{"compound": "monoclinic RbKCO3", "space_group": "C2/c", "method": "hybrid DFT (HSE06)", "calculated E_gap [eV]": 5.7}
{"compound": "orthorhombic In2CrNpO8", "space_group": "Cmmm", "method": "hybrid DFT (HSE06)", "calculated E_gap [eV]": 2.4}
{"compound": "C9H7ClF3NO4S", "space_group": "P-1", "method": "hybrid DFT (HSE06)", "calculated E_gap [eV]": 3.9}
{"compound": "monoclinic LiTl3U2Se6", "space_group": "C2/m", "method": "hybrid DFT (HSE06)", "calculated E_gap [eV]": 1.7}
{"compound": "Ce2Te4O11Cl2", "space_group": "P-1", "method": "hybrid DFT (HSE06)", "calculated E_gap [eV]": 2.8}
{"compound": "hexagonal Zr3RuGa3Ge2", "space_group": "P-62m", "method": "DFT (r2SCAN)", "calculated E_gap [eV]": 0.0}
{"compound": "monoclinic TcO3F", "space_group": "P2_1/c", "method": "hybrid DFT (HSE06)", "calculated E_gap [eV]": 3.9}
{"compound": "Na4CP2O7·2H2O", "space_group": "P-4", "method": "hybrid DFT (HSE06)", "calculated E_gap [eV]": 3.8}
{"compound": "monoclinic C6H8KNO4", "space_group": "C2/c", "method": "r²SCAN+rVV10", "calculated E_gap [eV]": 3.2}
{"compound": "tetragonal MgInGaTe4", "space_group": "I-4", "method": "hybrid DFT (HSE06)", "calculated E_gap [eV]": 2.1}
{"compound": "Nb-1212 (Sr2GdCu2NbO8)", "space_group": "I4/mcm", "method": "hybrid DFT (HSE06)", "calculated E_gap [eV]": 2.6}
{"compound": "orthorhombic RbSeF5", "space_group": "Pnma", "method": "DFT (r2SCAN)", "calculated E_gap [eV]": 5.2}